First-principles data

| compound | space group | method | enthalpy of formation [eV atom⁻¹] |
|---|---|---|---|
| C5 Ta1 Ti2 W2 | No. 194 | DFT (r2SCAN) | -0.6 |